Simulation summary

Ni5V (Cmmm) | PBEsol | volume 10.6 Å³/atom
ordered Mg0.25Cd0.75S0.25Te0.75 (P3m1) | LAK | theoretical smallest direct gap 1.457 eV
Ge2PbS3 (P-3m1) | WC | volume 21.1 Å³/atom
CuAl3W10Ti2 (Fmm2), (001) in-plane biaxial strain of +3% | HSE06 | theoretical band gap 0.00 eV
Rb2InBiBr6 (R3) | HSE06 | lattice constant a 8.281 Å | lattice constant c 20.93 Å | density 3.905 g/cm³ | mean distance to the nearest neighbour 3.031 Å
SnHf3Se8 (R-3m) | r2SCAN+D3(BJ) | density of states within about 0.4 eV of the Fermi level 0.170 states/eV per atom
Pd2Co2Fe7Mn3 (P4mm), constrained to the Mn3Fe7Pt2Pd2 lattice | PBEsol | density of states within about 0.4 eV of the Fermi level 1.175 states/eV per atom | spin polarisation near the Fermi level -2.86 %
CuPdPt2Mg4 (R-3m) | r2SCAN | density 8.831 g/cm³ | mean distance to the nearest neighbour 2.704 Å | lattice constant a 4.435 Å | lattice constant c 21.77 Å | mean distance from the Cu site to its 8 nearest neighbours 2.718 Å